Computed values

Task: estimate the r2SCAN meta-GGA result for L10 CoNi (P4/mmm).
Answer: incompressibility 224 GPa

Task: estimate the r2SCAN+rVV10 result for the NaI(110)/CuGaS2(110) interface.
Answer: W_sep 0.319 J m⁻², shortest film–substrate distance 2.75 angstrom and interface dipole barrier -1.19 eV

Task: estimate the r2SCAN meta-GGA result for Ta3P (#82).
Answer: incompressibility 235 GPa

Q: What does r2SCAN+rVV10 give for the SiGe(110)/AlGaAs2(100) [zincblende (110)] interface?
A: The W_sep is 2.33 J m⁻², the shortest film–substrate distance is 2.39 angstrom and the interface dipole barrier is 0.422 eV.